DFT results

reaction [Pb(C2H3N3)(H2O)5]²⁺ + C2H3N3 ⇌ [Pb(C2H3N3)2(H2O)3]²⁺ + 2 H2O in aqueous solution, ligand, in any protonation state: 1,2,4-triazole / r2SCAN-D4/SMD//B3LYP-D4 with no outer waters (remark: the same calculation in ωB97M-V/SMD missed its lab check; the method's mean absolute error on like measurements is 10.1 log units) / common logarithm of the equilibrium binding constant at 25 °C: -0.6
aqueous equilibrium [Ru(SO4)(H2O)5] + SO4²⁻ ⇌ [Ru(SO4)2(H2O)4]²⁻ + H2O, ligand, in any protonation state: sulfate / LC-ωPBE-D3(BJ)/SMD//B3LYP-D4 with no outer waters (remark: the same calculation in ωB97M-V/SMD missed its lab check; the method's mean absolute error on like measurements is 10.4 log units; a structure keeps a stray imaginary mode) / common logarithm of the equilibrium binding constant at 25 °C: 7.6
ligand substitution reaction [Co(C2H3N3)(H2O)5]³⁺ + C2H3N3 → [Co(C2H3N3)2(H2O)4]³⁺ + H2O in water, ligand, in any protonation state: 1,2,4-triazole / r2SCAN-D4/SMD//B3LYP-D4 with 12 explicit outer waters (remark: the same calculation in ωB97M-V/SMD missed its lab check; the method's mean absolute error on like measurements is 2.9 log units) / common logarithm of the equilibrium binding constant at 25 °C: 6.3
ligand substitution reaction [Fe(C3H4N2)2(H2O)4]³⁺ + C3H4N2 → [Fe(C3H4N2)3(H2O)3]³⁺ + H2O in water, ligand, in any protonation state: imidazole / ωB97M-V/SMD//B3LYP-D4 with no outer waters (remark: this method missed its lab check; the method's mean absolute error on like measurements is 9.3 log units) / common logarithm of the equilibrium binding constant at 25 °C: 5.3 / standard reaction Gibbs energy at 25 °C: -30.5 kJ mol⁻¹
ligand exchange reaction [V(H2O)6]³⁺ + C2H3O2⁻ → [V(C2H4O2)(OH)(H2O)4]²⁺ + H2O in water, ligand, in any protonation state: acetate / r2SCAN-D4/SMD//B3LYP-D4 with 12 explicit outer waters (remark: the same calculation in ωB97M-V/SMD missed its lab check; the method's mean absolute error on like measurements is 2.9 log units) / common logarithm of the equilibrium binding constant at 25 °C: 3.7
complexation equilibrium [Ge(H2O)4]²⁺ + C3H2O4²⁻ ⇌ [Ge(C3H2O4)(H2O)] + 3 H2O in water, ligand, in any protonation state: malonate / PBE0-D3(BJ)/SMD//B3LYP-D4 with no outer waters (remark: the same calculation in ωB97M-V/SMD missed its lab check; the method's mean absolute error on like measurements is 10.0 log units) / common logarithm of the equilibrium binding constant at 25 °C: 29.3